Calculated properties

CsCl-type InPd, Ru substituting for Pd, 1 in 16 by LDA (remark: doubtful: it includes the strain energy of another functional's geometry) → substitution energy E_sub 1.18 eV
Sn2Ge2STe3 in R3m by HSE → calculated largest energy gap near the Fermi level 0.593 eV, calculated highest occupied to lowest unoccupied eigenvalue gap 0.593 eV
calcium magnesium oxide (CaMgO2), thin (010)-oriented layer, about 9 Å thick, with Cu for the outermost Mg by GGA-PBEsol → mean nearest-neighbour distance 2.157 angstrom, separation of the outermost nuclei along the surface normal 6.981 angstrom, shortest interatomic distance between a substituted site and the remainder of the film 2.101 angstrom
Mo2NbTiN4 in P-6m2 by HSE → D(E) averaged from about 0.2 eV below to about 0.2 eV above EF 0.294 states/eV per atom
Zn13Ni in C2/m by GGA-PBEsol → B0 86 GPa
La2Cu2Ga in P4/mbm by r²SCAN → ΔHf -0.32 eV/atom
CrGe2 in Pnma by GGA-PBEsol → cell length a 6.154 angstrom, length of lattice vector b 3.337 angstrom, cell length c 8.167 angstrom, theoretical density 7.813 g/cm³, mean nearest-neighbour distance 2.475 angstrom, shortest interatomic distance d_min 2.444 angstrom
InPd2Ti in Fm-3m by HSE → D(E) averaged from about 0.4 eV below to about 0.4 eV above EF 0.582 states/eV per atom